Simulation summary

orthorhombic Y3Si4 [Cmcm] | r2SCAN+rVV10 | magnetic moment 0.00 μB/atom
trigonal CaZrSb2 [P-3m1] | r²SCAN | magnetic moment 0.00 μB/atom
cubic Ba2LuNbO6 [Fm-3m] | DFT-LDA | magnetic moment 0.00 μB/atom
Zr5Ir3Au7 [Cm] | r²SCAN | magnetic moment 0.00 μB/atom
cubic SrMg3ZnTe5 [P213] | r2SCAN+rVV10 | magnetic moment 0.00 μB/atom
Mn13Ge2I24 [P1] | r2SCAN+U+rVV10 (remark: the magnetic order is undecided) | magnetic moment 0.13 μB/atom
tetragonal ordered Mg0.5Zn0.5BeSe2 [I-4] | r2SCAN+rVV10 | magnetic moment 0.00 μB/atom
Ba2Au2Bi [Immm] | r2SCAN+rVV10 | magnetic moment 0.00 μB/atom
hexagonal La2PtAs2 [P63/mmc] | r2SCAN+rVV10 | magnetic moment 0.00 μB/atom
triclinic Mg3Zn12AlOF31 [P1] | r2SCAN+rVV10 | magnetic moment 0.00 μB/atom
hexagonal CuGa [P-6m2] | GGA-PBEsol | magnetic moment 0.00 μB/atom
CuGePSe [Pca21] | r²SCAN | magnetic moment 0.00 μB/atom
tetragonal CoNi2OsIr4Pt2 [P4/mmm] | r²SCAN (remark: the magnetic order is undecided) | magnetic moment 0.00 μB/atom
tetragonal Hf3TiPoTe [P4mm] | DFT-LDA | magnetic moment 0.00 μB/atom
monoclinic Nb2WMo2O14 [Cm] | r2SCAN+rVV10 | magnetic moment 0.00 μB/atom
Na2BaTh2N4 [R-3m] | r2SCAN+rVV10 | magnetic moment 0.00 μB/atom
Bi2Sc3Hf4N6 [P-3m1] | r²SCAN | magnetic moment 0.00 μB/atom
ScPd2Cd [Fm-3m] | r²SCAN | magnetic moment 0.00 μB/atom
IrCu2Zn [P4/nmm] | r²SCAN | magnetic moment 0.00 μB/atom
monoclinic GaTaO4 [C2/m] | HSE | magnetic moment 0.00 μB/atom
orthorhombic ScNiCu2 [Pmmn] | r²SCAN | magnetic moment 0.00 μB/atom
Lu2Cr3O12 [Fddd] | r2SCANh | magnetic moment 0.00 μB/atom
trigonal Ag13In7Ga7IO28 [P3] | HSEsol | magnetic moment 0.00 μB/atom
orthorhombic LaTh3Al8 [Pmmn] | r²SCAN (remark: the magnetic order is undecided) | magnetic moment 0.02 μB/atom